DFT results

Crystal  Symmetry  Functional  Result
CaNa₈O₁₂PdSc₄  P-1  r²SCAN+rVV10  E_f -2.60 eV atom⁻¹
Li2TlAl  F-43m  r2SCAN  calculated electronic band gap 0.00 eV